First-principles data

Formula  System  Functional  Remark  Average cation Bader charge in cation layer 7 (counted from the positive polar surface) [e]  Average cation Bader charge in cation layer 8 (counted from the positive polar surface) [e]  Average cation Bader charge in cation layer 9 (counted from the positive polar surface) [e]  Average cation Bader charge in cation layer 10 (counted from the positive polar surface) [e]  Average cation Bader charge in cation layer 11 (counted from the positive polar surface) [e]  Average cation Bader charge in cation layer 12 (counted from the positive polar surface) [e]
free-standing HfO$_2$ slab (parent phase: polar orthorhombic Pca21, orientation: (101), cation layers: 16)  polar c axis, bare surfaces, positive and negative faces defined by the polarization before relaxation  r2SCAN+rVV10  not checked against measurements; the film left that phase as it relaxed, and what it became depends on the search; the phase may yet survive in DFT; a lower form may have been missed  2.67  2.66  2.66  2.66  2.66  2.66